Computed values

gas-phase reaction MoCl4(PMe3)2 → MoCl4(PMe3) + PMe3 | ωB97M-V//PBE0-D3(BJ) (remark: this method missed its lab check) | bond-breaking enthalpy at 298 K: 128.7 kJ mol⁻¹ | ΔG<sub>r</sub> at 298 K and 1 bar: 82 kJ mol⁻¹ | ΔG<sub>r</sub> at 500 K and 1 bar: 48 kJ mol⁻¹ | ΔG<sub>r</sub> at 700 K and 1 bar: 16 kJ mol⁻¹
gas-phase reaction Ca(iPr-amd)2 → Ca(iPr-amd) + iPr-amd, iPr-amd: N,N'-diisopropylacetamidinato | ωB97M-V//PBE0-D3(BJ) (remark: not checked against measurements) | bond-breaking enthalpy at 298 K: 437.1 kJ mol⁻¹ | ΔG<sub>r</sub> at 298 K and 1 bar: 377 kJ mol⁻¹ | ΔG<sub>r</sub> at 500 K and 1 bar: 333 kJ mol⁻¹ | ΔG<sub>r</sub> at 700 K and 1 bar: 289 kJ mol⁻¹